Computed values

| Formula | System | Functional | Remark | Intensity-weighted harmonic frequency ΣI_iω_i/ΣI_i [cm^-1] | Harmonic wavenumber ν̃ of the deuterated analogue (D instead of H) [cm^-1] |
|---|---|---|---|---|---|
| hydroxylated (101) face of α-cristobalite SiO₂ with 4.9 OH nm⁻² present as single silanols | band of the Si-O stretch of OH bonded to Si (mixed with the motion of the slab's own bonds; 2 modes per cell) at the reacting site after the step O-H* + SiH2I2 → O-SiH2I* + HI, 1.6 nm² surface cell | r2SCAN+rVV10 | such values missed their lab check in r2SCAN+rVV10; the product may have lower forms | 949 | 925 |